compound & space group & system & theory & remark & result & experiment \\
\hline
dimanganese antimonide & No. 129 & +2.25% shear, axes [001] and [110] & GGA-PBEsol & not the ground state & density of states N(E) averaged over approximately E$_{F}$ ± 0.2 eV 0.903 states/eV per atom; maximum site-projected spin moment 2.913 Bohr magnetons; strain-induced change in total energy 0.441 meV/atom; σ$_{shear}$ 0.429 GPa & unstrained Mn2Sb (P4/nmm): ordered moment 3.9 μB (for Mn, site II, neutron diffraction) \\
NiSc & No. 221 & (001) plane strained biaxially by +3%, remaining dimensions unchanged & r2SCAN meta-GGA & doubtful: the k-mesh, or the interpolation on it, may be too coarse & density of states N(E) averaged over approximately E$_{F}$ ± 0.2 eV 0.660 states/eV per atom & - \\
B$_{2}$La$_{3}$N$_{3}$Ni$_{2}$ & No. 139 & biaxially strained by +2.4% in the (001) plane & DFT-LDA & - & density of states N(E) averaged over approximately E$_{F}$ ± 0.2 eV 0.335 states/eV per atom; strain-induced change in total energy 12.94 meV/atom; average in-plane stress (tensile positive) 6.315 GPa & - \\
Pb2FeNbO6 & P4/mmm & -0.8% uniaxial strain along [001] & GGA-PBEsol & - & density of states N(E) averaged over approximately E$_{F}$ ± 0.2 eV 0.334 states/eV per atom; spin polarization near the Fermi level -49.07 %; maximum site-projected spin moment 2.880 Bohr magnetons; strain-induced change in total energy 0.525 meV/atom; axial stress under uniaxial loading (tensile positive) -1.158 GPa & unstrained PbFe0.5Nb0.5O3 (alloy, rhombohedral perovskite, R3): ordered moment 2.55 μB (polycrystal, for Fe, 4.2 K, neutron diffraction) \\
CuRu & No. 123 & - & GGA-PBE & - & density of states N(E) averaged over approximately E$_{F}$ ± 0.2 eV 1.440 states/eV per atom; average v$_{F}$ 3.599 10⁵ m/s & - \\
AlCu$_{2}$Ni & No. 166 & uniaxially strained by +0.75% along [0001] & GGA-PBEsol & - & density of states N(E) averaged over approximately E$_{F}$ ± 0.2 eV 0.607 states/eV per atom; average v$_{F}$ 4.394 10⁵ m/s; strain-induced change in total energy 0.455 meV/atom; axial stress under uniaxial loading (tensile positive) 1.744 GPa & - \\
PtSe$_{4}$Ti & No. 10 & - & r2SCAN meta-GGA & doubtful & density of states N(E) averaged over approximately E$_{F}$ ± 0.2 eV 0.145 states/eV per atom & - \\
C16 NiZr$_{2}$ & - & - & GGA-PBE & - & density of states N(E) averaged over approximately E$_{F}$ ± 0.2 eV 1.055 states/eV per atom & - \\
Cd$_{2}$GeS$_{4}$Zn & No. 38 & at p = 6 GPa & PBE+D3(BJ) & - & density of states N(E) averaged over approximately E$_{F}$ ± 0.2 eV 0.114 states/eV per atom & - \\
MoTa & No. 166 & - & r2SCAN meta-GGA & - & density of states N(E) averaged over approximately E$_{F}$ ± 0.2 eV 0.763 states/eV per atom & - \\
NbSSe & No. 164 & - & SCAN & - & density of states N(E) averaged over approximately E$_{F}$ ± 0.2 eV 0.846 states/eV per atom & - \\
B27-titanium monoboride & - & biaxially strained by +0.8% in the (001) plane & AM05 & - & density of states N(E) averaged over approximately E$_{F}$ ± 0.2 eV 0.502 states/eV per atom & - \\